surface reaction Mo(CH2CHCH2)4(ads) + O(ads) → Mo(CH2CHCH2)3(ads) + CH2CH(CH2)O(ads) on Mo(110); harmonic transition-state theory on optB88-vdW//rev-vdW-DF2 (remark: the same calculation in rev-vdW-DF2 missed its lab check on barriers; only an estimate, as no saddle converged); log10 of the forward rate constant in s⁻¹ at 200 °C, per site at unit coverages -12.0; log10 of the forward rate constant in s⁻¹ at 300 °C, per site at unit coverages -7.9; log10 of the forward rate constant in s⁻¹ at 400 °C, per site at unit coverages -5.0; log10 of the reverse rate constant in s⁻¹ at 300 °C, per site at unit coverages -26.8
decomposition of adsorbed CCHCHCHCCCH2CO to adsorbed CH2CCCHCHCHC and adsorbed CO on the Rh(211) surface; harmonic transition-state theory on RPBE//rev-vdW-DF2; decadic logarithm of the forward rate coefficient in s⁻¹ at 200 °C 12.5; decadic logarithm of the forward rate coefficient in s⁻¹ at 300 °C 12.7; decadic logarithm of the forward rate coefficient in s⁻¹ at 400 °C 12.8; log10 of the reverse rate constant in s⁻¹ at 300 °C, per site at unit coverages 1.0
the reaction Ru(PhEt)* + O* → Ru(cyclo[C(CHCH3)CHCHCHCHCH])* + OH* on Ru(10-11), PhEt: ethylbenzene; harmonic transition-state theory on r²SCAN+rVV10//rev-vdW-DF2 (remark: the same calculation in rev-vdW-DF2 missed its lab check on barriers; the barrier may be too low, as DFT didn't follow the whole path); log10 of the forward rate constant in s⁻¹ at 200 °C, per site at unit coverages 0.4; log10 of the forward rate constant in s⁻¹ at 300 °C, per site at unit coverages 2.6; log10 of the forward rate constant in s⁻¹ at 400 °C, per site at unit coverages 4.2; log10 of the reverse rate constant in s⁻¹ at 300 °C, per site at unit coverages -1.1
reaction Mo(cyclo[CCHCHCHCH])(Cp)* → Mo(Cp)* + cyclo[CCHCHCHCH]* on Si-terminated tetragonal MoSi2(112); harmonic transition-state theory on r²SCAN+rVV10//rev-vdW-DF2 (remark: the same calculation in rev-vdW-DF2 missed its lab check on barriers); decadic logarithm of the forward rate coefficient in s⁻¹ at 200 °C 7.9; decadic logarithm of the forward rate coefficient in s⁻¹ at 300 °C 9.0; decadic logarithm of the forward rate coefficient in s⁻¹ at 400 °C 9.7; log10 of the reverse rate constant in s⁻¹ at 300 °C, per site at unit coverages -1.1
splitting of cyclo[CH(SiCl)CHCHCHCH]* into cyclopentadienyl* and SiCl* on C54-type TiSi2(111) with Si termination; harmonic transition-state theory on rev-vdW-DF2 (remark: this method missed its lab check on barriers); decadic logarithm of the forward rate coefficient in s⁻¹ at 200 °C 4.6; decadic logarithm of the forward rate coefficient in s⁻¹ at 300 °C 6.0; decadic logarithm of the forward rate coefficient in s⁻¹ at 400 °C 7.0
the reaction CF* → C* + F* on Cu(111); harmonic transition-state theory on r²SCAN+rVV10//rev-vdW-DF2 (remark: the same calculation in rev-vdW-DF2 missed its lab check on barriers); decadic logarithm of the forward rate coefficient in s⁻¹ at 200 °C -4.1; decadic logarithm of the forward rate coefficient in s⁻¹ at 300 °C -1.0; decadic logarithm of the forward rate coefficient in s⁻¹ at 400 °C 1.1; log10 of the reverse rate constant in s⁻¹ at 300 °C, per site at unit coverages 1.9
NH3(ads) → NH2(ads) + H(ads) on Ir(111) at a F precoverage of 7.8 nm⁻², lateral cell area: 1.03 nm²; harmonic transition-state theory on RPBE//rev-vdW-DF2; decadic logarithm of the forward rate coefficient in s⁻¹ at 200 °C -7.3; decadic logarithm of the forward rate coefficient in s⁻¹ at 300 °C -3.7; decadic logarithm of the forward rate coefficient in s⁻¹ at 400 °C -1.1; log10 of the reverse rate constant in s⁻¹ at 300 °C, per site at unit coverages 6.5